HSE06 on r²SCAN geometries predicts that a Ga atom (bonded to 4 O; to 5 O without the defect; 3.67 Å from the defect) at an O vacancy (charge 0; the missing O was bonded to 3 Ga; nearest metals Ga at 1.5 Å, Ga at 1.8 Å, Ga at 2.4 Å, Ga at 2.9 Å and In at 3.6 Å) in amorphous In-Ga mixed oxide with a molar In-to-Ga ratio of 1:5 (remark: such values missed their lab check; a learned potential made the glass) has a ⁷¹Ga quadrupolar coupling constant C_Q of 29.8 MHz. DFT (r2SCAN) predicts that a Ga atom (bonded to 5 O; 2.94 Å from the defect) at an O vacancy holding two H (charge 0; as two H on metals; the missing O was bonded to 3 Ga; nearest metals Ga at 1.9 Å, Ga at 2.2 Å, Ga at 2.6 Å, Ga at 2.7 Å and Ga at 2.9 Å) in a-Ga<sub>2</sub>O<sub>3</sub> (remark: such values missed their lab check; a learned potential made the glass) has a ⁷¹Ga quadrupolar coupling constant C_Q of 16.2 MHz and an EFG asymmetry parameter η of 0.55. LAK on r²SCAN geometries predicts that a Ga atom (bonded to 5 O; to 4 O without the defect; 3.23 Å from the defect) at an O vacancy holding one H (charge -1; as H on metal; the missing O was bonded to 2 Ga and 1 Zn; nearest metals Zn at 1.8 Å, Ga at 1.8 Å, Ga at 2.4 Å, Ga at 3.0 Å and Ga at 3.2 Å) in amorphous Ga-Zn mixed oxide with a molar Ga-to-Zn ratio of 2:1 (remark: such values missed their lab check; a learned potential made the glass; it may ionize in a larger cell; metals trap two of the electrons) has a ⁷¹Ga quadrupolar coupling constant C_Q of -7.5 MHz. LAK on r²SCAN geometries gives a Ga atom (bonded to 4 O; 3.83 Å from the defect) at interstitial H (charge -1; as a hydroxyl; nearest metals Ga at 2.5 Å, Zn at 2.5 Å, Ga at 2.6 Å, Ga at 2.7 Å and Ga at 2.9 Å) in amorphous Ga-Zn mixed oxide with a molar Ga-to-Zn ratio of 5:1 (remark: such values missed their lab check; a learned potential made the glass; metals trap two of the electrons) a ⁷¹Ga quadrupolar coupling constant C_Q of 16.1 MHz. LAK on r²SCAN geometries gives a Ga atom (bonded to 4 O at 1.80 to 1.87 Å) in amorphous In-Ga mixed oxide with a molar In-to-Ga ratio of 1:2 (defect-free, melt-quenched sample 7) (remark: such values missed their lab check; a learned potential made the glass; the sign means little, as η is near 1) a ⁷¹Ga quadrupolar coupling constant C_Q of 11.7 MHz.